Calculated properties

HSE06 run on Ba2SrCaSe4 (space group P2/m) finished: mean interatomic distance between selenium and its 6 nearest neighbouring atoms = 3.190 Å